Computed values

At the v2-sregTM level, a (1 1 0)-oriented surface of tetragonal CaLa2Zn intermetallic (P4mm) (12.9-Å-thick slab) shows an electron work function of 2.95 eV.
According to hybrid DFT (HSE06), the (101) surface of Y4ScCu5 (P4/mmm) (13.3 Å film) has an electron work function of 3.36 eV.
At the DFT (PBEsol) level, a (0 1 0)-oriented surface of monoclinic scandium chromium telluride ScCr2Te4 (C2/m) (9.9-Å-thick slab) shows an electron work function of 4.61 eV.
According to DFT (r2SCAN), a (1 1 0)-oriented surface of tetragonal Sr2CaMg3 intermetallic (P4/mmm) (8.6-Å-thick slab) has an electron work function of 2.97 eV.
At the DFT (LDA) level, a (0 1 0)-oriented surface of monoclinic Si3CSn2 (Cm) (7.7-Å-thick slab) shows an electron work function of 4.80 eV.
At the BLYP level, a (1 1 0)-oriented surface of tetragonal Hf5In3 intermetallic (P4/mmm) (6.5-Å-thick slab) shows an electron work function of 3.20 eV.
According to hybrid DFT (HSE06), a (0 1 0)-oriented surface of orthorhombic Y6Rh5Pd intermetallic (Cmmm) (21.5-Å-thick slab) has an electron work function of 3.49 eV.
At the DFT (LDA) level, a (0 1 0)-oriented surface of orthorhombic rhodium platinum germanide RhPtGe2 (Pmn21) (5.5-Å-thick slab) shows an electron work function of 5.01 eV.
At the DFT (PBEsol) level, a (1 1 0)-oriented surface of tetragonal LaZrPd2 intermetallic (P4/mmm) (4.7-Å-thick slab) shows an electron work function of 2.93 eV.
At the r²SCAN+SOC level, a (10-10)-oriented surface of hexagonal MgLaCu2 intermetallic (P63/mmc) (7.9-Å-thick slab) shows an electron work function of 3.02 eV.
According to DFT (r2SCAN), the (110) surface of RuRh2NiAl4 (P4mm) (4.2 Å film) has an electron work function of 4.77 eV.
At the DFT (r2SCAN) level, a (0 1 0)-oriented surface of orthorhombic tantalum titanium carbide Ta4TiC5 (Immm) (6.6-Å-thick slab) shows an electron work function of 3.44 eV.
According to DFT (r2SCAN), the (100) surface of Ag2Sn (I4/mmm) (9.1 Å film) has an electron work function of 4.13 eV.
At the hybrid DFT (HSE06) level, a (1 1 0)-oriented surface of tetragonal Y3Ru2Au intermetallic (P4/mmm) (7.2-Å-thick slab) shows an electron work function of 3.64 eV.
At the r²SCAN+SOC level, a (0 1 0)-oriented surface of monoclinic barium tin telluride BaSn5Te6 (C2/m) (6.8-Å-thick slab) shows an electron work function of 4.70 eV.
At the BEEF-vdW level, the (100) surface of Ni5Sn (Cmmm) (3.7 Å film) shows an electron work function of 4.82 eV.
At the TASK level, the (001) surface of Pd3Ag2S (P4132) (7.2 Å film) shows an electron work function of 4.35 eV.
According to hybrid DFT (HSE06), a (0001)-oriented surface of hexagonal TiZn3 intermetallic (P63/mmc) (8.5-Å-thick slab) has an electron work function of 3.87 eV.
According to r²SCAN+SOC, a (1 0 0)-oriented surface of monoclinic Ta9Nb2 intermetallic (C2/m) (7.7-Å-thick slab) has an electron work function of 3.90 eV.
According to r²SCAN+rVV10, a (11-20)-oriented surface of trigonal PtNi3Cu2Al4 intermetallic (P3m1) (8.0-Å-thick slab) has an electron work function of 4.75 eV.
According to DFT (r2SCAN), a (0 1 0)-oriented surface of orthorhombic CoPt5 intermetallic (Cmmm) (5.8-Å-thick slab) has an electron work function of 5.46 eV.
According to hybrid DFT (HSE06), a (1 0 0)-oriented surface of tetragonal strontium iridium tin antimonide SrIr2SnSb (P4/nmm) (6.6-Å-thick slab) has an electron work function of 3.75 eV.
At the DFT (r2SCAN) level, a thin (001)-oriented layer of radium chromium sulfide RaCrS2 (ca. 9 Å thick, in the ordered crystal's own setting, outermost S sites occupied by Se) shows an electron work function of 3.40 eV.
At the TASK level, a (1 0 0)-oriented surface of tetragonal tantalum silicide Ta3Si (I-4) (10.2-Å-thick slab) shows an electron work function of 3.68 eV.
At the BLYP level, a (10-10)-oriented surface of hexagonal magnesium scandium nitride MgSc2N (P63/mmc) (13.9-Å-thick slab) shows an electron work function of 2.87 eV.
According to DFT (r2SCAN), a (11-20)-oriented surface of hexagonal YAgAl intermetallic (P-6m2) (4.6-Å-thick slab) (remark: doubtful: the cells may differ in a second way, such as a distortion that only some of them made, so their differences needn't come from the stated change) has an electron work function of 3.72 eV.
According to HISS, a (1 1 0)-oriented surface of tetragonal AgIn2Sn2 intermetallic (I4mm) (11.5-Å-thick slab) has an electron work function of 4.10 eV.
At the DFT (r2SCAN) level, a two-dimensional crystal of tantalum molybdenum sulfide TaMo2S6 shows an electron work function of 5.97 eV.
At the mBEEF level, a (1 0 0)-oriented surface of orthorhombic Mg2Au3Ag3 intermetallic (Immm) (9.6-Å-thick slab) (remark: doubtful) shows an electron work function of 4.36 eV.
According to DFT (PBEsol), the (11-20) surface of CrV2MoN4 (P3m1) (5.5 Å film) has an electron work function of 4.07 eV.
At the DFT (LDA) level, a thin (100)-oriented layer of NbNi8 intermetallic (approximately 11 Å thick, {110} in cubic notation) (remark: doubtful) shows an electron work function of 4.60 eV.
At the DFT (r2SCAN) level, a thin (001)-oriented layer of WCr intermetallic (~12 Å thick, outermost W replaced by V) (remark: doubtful) shows an electron work function of 3.39 eV.